{"formula": "bare copper(111) versus amorphous TiO2, OH coverage 4.1 nm⁻²", "case": "initial uptake of bis(cyclopentadienyl)dimethylhafnium with no inhibitor, gas-phase precursor at a pressure of 10 Pa", "xc": "transition-state theory on rev-vdW-DF2//r²SCAN+rVV10 (no better than guessing on published processes)", "remark": "this method missed its lab check on sticking probabilities; first steps on ideal surfaces, not a film's selectivity; one patch of a glass that a learned potential made; the limits are for a further step that takes 1 s or no time; this approach missed its lab check on selectivity; uptake on Cu(111) may be too high", "lower limit of log10 of the uptake rate on Cu(111) over that on TiO2 (150 °C)": -10.5, "lower limit of log10 of the uptake rate on Cu(111) over that on TiO2 (250 °C)": -8.8, "lower limit of log10 of the uptake rate on Cu(111) over that on TiO2 (350 °C)": -7.2, "upper limit of log10 of the uptake rate on Cu(111) over that on TiO2 (150 °C)": -6.8, "upper limit of log10 of the uptake rate on Cu(111) over that on TiO2 (250 °C)": -6.0}